When Sc4Co2RuSn (R-3m) is calculated with r²SCAN, the absolute value of eQV_zz/h at the ruthenium nucleus is 60.5 MHz, the highest Ru NQR frequency is 18.2 MHz, the main component V_zz of the EFG tensor at Sn is -4.09 ×10²¹ V/m² and the quadrupole asymmetry parameter for tin is 0.00.
We ran r²SCAN on CaCu6Sb2 (P4/mmm) and found that its absolute value of eQV_zz/h at the antimony nucleus is 247 MHz and its highest Sb NQR frequency is 74.1 MHz.
We ran r²SCAN on BaBe2(PO4)2 (P-3m1) and found that its absolute value of eQV_zz/h at the beryllium nucleus is 0.010 MHz, its highest Be NQR frequency is 0.005 MHz, its main component V_zz of the EFG tensor at P is -0.59 ×10²¹ V/m² and its quadrupole asymmetry parameter for phosphorus is 0.00.
We ran r²SCAN on NiCu5Ga2 (Pbam) and found that its absolute value of eQV_zz/h at the gallium nucleus is 6.28 MHz and its highest Ga NQR frequency is 3.15 MHz.
When NaCeTiO4 (P4/nmm) is calculated with r2SCAN+U, the absolute value of eQV_zz/h at the titanium nucleus is 14.1 MHz and the highest Ti NQR frequency is 3.02 MHz.
When (NH4)2Co(H2P2O7)2·2H2O (P-1) is calculated with r2SCAN+U+rVV10, the absolute value of eQV_zz/h at the cobalt nucleus is 102 MHz and the highest Co NQR frequency is 21.2 MHz.
We ran r²SCAN on NaBe2InF8 (C2/m) and found that its absolute value of eQV_zz/h at the beryllium nucleus is 0.591 MHz, its highest Be NQR frequency is 0.297 MHz, its main component V_zz of the EFG tensor at In is 2.86 ×10²¹ V/m², its quadrupole asymmetry parameter for indium is 0.77, its absolute value of eQV_zz/h at the indium nucleus is 53.4 MHz and its highest In NQR frequency is 8.45 MHz.
We ran r²SCAN on Ti2Ni3In2 (R-3m) and found that its absolute value of eQV_zz/h at the indium nucleus is 45.8 MHz and its highest In NQR frequency is 7.64 MHz.
We ran r²SCAN on Ti6BiN (R-3m) and found that its absolute value of eQV_zz/h at the bismuth nucleus is 201 MHz, its highest Bi NQR frequency is 33.4 MHz, its main component V_zz of the EFG tensor at N is 0.75 ×10²¹ V/m², its quadrupole asymmetry parameter for nitrogen is 0.00, its absolute value of eQV_zz/h at the nitrogen nucleus is 0.369 MHz and its highest N NQR frequency is 0.276 MHz.
We ran r2SCAN+U on NiAlTeO6 (P4_2nm) and found that its absolute value of eQV_zz/h at the aluminum nucleus is 6.76 MHz, its highest Al NQR frequency is 1.89 MHz, its main component V_zz of the EFG tensor at Te is 11.7 ×10²¹ V/m² and its quadrupole asymmetry parameter for tellurium is 0.60.
When ordered NbSeI0.5Cl0.5 (Imm2) is calculated with r2SCAN+rVV10, the absolute value of eQV_zz/h at the chlorine nucleus is 14.6 MHz and the highest Cl NQR frequency is 7.33 MHz.
We ran r²SCAN on Zr3NiO (Cmcm) and found that its absolute value of eQV_zz/h at the oxygen nucleus is 0.651 MHz and its highest O NQR frequency is 0.193 MHz.